vacancy on the Si site near the Al2O3-on-4H-SiC(0001) interface, 4.0 Å into the 4H-SiC from interface 2, the C face, (000-1), of 4H-SiC against Al2O3, at a site bonded to 4 C
functional: HISS
remark: one site in one model; a metastable level in HSE06; the defect moves or rebonds away from this site; includes a wider rearrangement of the stack; involves a charge that breaks a bond of the interface's own; not converged with the cell's size; a broken-symmetry spin state; the same calculation in HSE06 missed its lab check
(-1/-2) charge transition level above the VBM of 4H-SiC: 0.61 eV

substitutional As at a Si dangling-bond site with two C and one N back bonds near the nitrided SiO2/4H-SiC(11-20) interface, 0.7 Å into the 4H-SiC from interface 2
functional: TASK
remark: one site in one model; one charge is only metastable; the same calculation in HSE06 missed its lab check
(+1/0) charge transition level above the VBM of 4H-SiC: -0.39 eV
(0/-1) charge transition level above the VBM of 4H-SiC: 3.73 eV
(0/-2) charge transition level above the VBM of 4H-SiC: 3.62 eV
(-1/-2) charge transition level above the VBM of 4H-SiC: 3.50 eV